Compound  Symmetry  System  Method  Lowest optical phonon at the zone centre (negative if imaginary) [cm⁻¹]
RhAg4  I4/m  +1.2% uniaxial strain along [001]  HSE06 hybrid DFT  103.7
hafnium lead carbide MAX phase  -  -  PET-MAD-S 1.6 (machine-learned potential)  44.84
ZrPd2Ga  P63/mmc  -  MACE-MPA-0 (machine-learned potential)  61.77
tetragonal AuVTi$_2$  P4/mmm, tetragonal  -  SevenNet-0 (machine-learned potential)  101.5